Computed values

formula	symmetry	system	method	remark	E_surf [J/m^2]
V₂CGe	R3m	(112̄0) face, 8.8 Å film	HSE12s	doubtful: it includes the strain energy of another functional's geometry	2.55
CuHgInTe₃	Cm	(010) face, 4.4 Å film	PBEsol	-	0.25